Zr₃PdZn₂ (101) in P4/mmm, 12.5 Å slab
functional: DFT (PBEsol)
work function: 4.01 eV

YInSe₃ (010) in P2₁/m, 14.5 Å slab
functional: hybrid DFT (HSE06)
remark: doubtful: the cells may differ in a second way, such as a distortion that only some of them made, so their differences needn't come from the stated change
computed smallest direct gap: 2.583 eV